According to HSE12s, the (112̄0) facet of RbNbCl₆ in R3̄m, #166 (14.4 Å film) has an ionization potential of 8.47 eV.
According to HISS+SOC, the (112̄0) facet of MgCd₂SSe₂ in P3m1, #156 (9.7 Å film) has an ionization potential of 5.59 eV.